Rb$_2$Tl$_2$CdF$_6$ in C2/m, #12 / r2SCAN meta-GGA / ΔH$_f$: -2.4 eV/atom
LaMgNi$_2$P$_2$ in P-3m1, #164 / r2SCAN meta-GGA / ΔH$_f$: -1.0 eV/atom
RbCe$_2$Se$_6$ in Immm, #71 / r2SCAN+rVV10 / ΔH$_f$: -1.6 eV/atom
C$_{11}$H$_{11}$ClN$_2$O$_4$ in P2$_1$, #4 / r2SCAN+rVV10 / ΔH$_f$: -0.3 eV/atom
ScHf$_3$Pd$_4$ in Pm, #6 / r2SCAN meta-GGA / ΔH$_f$: -0.7 eV/atom
Hf$_2$CoRhSb$_2$ in Pm, #6 / r2SCAN meta-GGA / ΔH$_f$: -0.9 eV/atom
Y6NbO12 in R-3 / r2SCAN meta-GGA / ΔH$_f$: -3.6 eV/atom
Li$_3$PmSm$_2$Te$_6$ in C2/m, #12 / r2SCAN+rVV10 / ΔH$_f$: -1.5 eV/atom
NaCuSc$_2$Se$_4$ in Cmcm, #63 / r2SCAN meta-GGA / ΔH$_f$: -1.5 eV/atom
Sc$_3$PtAl$_3$Sn$_2$ in P-62m, #189 / r2SCAN meta-GGA / ΔH$_f$: -0.8 eV/atom
Sc4PdZn2In in R-3m / r2SCAN meta-GGA / ΔH$_f$: -0.6 eV/atom
RbLiAg2Te2 in C2/m / r2SCAN+rVV10 / ΔH$_f$: -0.7 eV/atom
BaAu10In in Pmmm / r2SCAN meta-GGA / ΔH$_f$: -0.3 eV/atom
MgZrRhPt in F-43m, #216 / r2SCAN meta-GGA / ΔH$_f$: -0.9 eV/atom
K2AgCr2O8·2H2O in P-1 / r2SCAN meta-GGA / ΔH$_f$: -1.5 eV/atom
Mg30NiVO32 in P4/mmm / r2SCAN+U / ΔH$_f$: -3.0 eV/atom
C$_6$H$_6$BClO$_2$ in P2$_1$/c, #14 / r2SCAN+rVV10 / ΔH$_f$: -0.5 eV/atom
Co$_4$Ni$_5$ in I4/m, #87 / r2SCAN meta-GGA / ΔH$_f$: 0.1 eV/atom
Y$_2$Ir$_3$AuGe$_4$ in P-4m2, #115 / r2SCAN meta-GGA / ΔH$_f$: -0.7 eV/atom
Ba$_2$Pd$_2$Al in R-3m, #166 / r2SCAN+rVV10 / ΔH$_f$: -0.6 eV/atom
LaAgAsO in P4/nmm, #129 / r2SCAN meta-GGA / ΔH$_f$: -1.8 eV/atom
Na$_2$UO$_3$(IO$_3$)$_4$ in C2, #5 / r2SCAN meta-GGA / ΔH$_f$: -1.0 eV/atom
scandium sesquiselenide (Sc$_2$Se$_3$) in P2$_1$/m, #11 / r2SCAN+rVV10 / ΔH$_f$: -1.9 eV/atom
RbAgZn2Cl6 in C2/c / r2SCAN+rVV10 / ΔH$_f$: -1.4 eV/atom
Mg$_3$AgZn$_2$ in P4/mmm, #123 / r2SCAN meta-GGA / ΔH$_f$: -0.1 eV/atom
Pb2ScPaO6 in C2/m / r2SCAN meta-GGA / ΔH$_f$: -2.8 eV/atom
CaYNi$_2$P$_2$ in P-3m1, #164 / r2SCAN meta-GGA / ΔH$_f$: -1.2 eV/atom
HfCu$_2$Zn$_3$ in P6/mmm, #191 / r2SCAN meta-GGA / ΔH$_f$: -0.2 eV/atom
Ca$_2$LaCu$_2$GaO$_7$ in Ima2, #46 / r2SCAN meta-GGA / ΔH$_f$: -2.3 eV/atom
Na$_2$AcNpCl$_8$ in P2/m, #10 / r2SCAN+rVV10 / ΔH$_f$: -2.5 eV/atom
K$_2$Be$_2$AmF$_8$ in R-3m, #166 / r2SCAN meta-GGA / ΔH$_f$: -3.5 eV/atom
Sr$_4$MnTi$_3$O$_{12}$ in Im-3m, #229 / r2SCAN+U / ΔH$_f$: -3.2 eV/atom